{"compound": "ordered Ga0.25Al0.75Sb", "space_group": "Pm", "method": "DFT-r2SCAN", "mean nearest-neighbour (NN) distance of antimony for a coordination number of 4 [Å]": 2.672}
{"compound": "Al7P3SbAs3", "space_group": "P1", "method": "DFT-PBE", "mean nearest-neighbour (NN) distance of antimony for a coordination number of 4 [Å]": 2.637}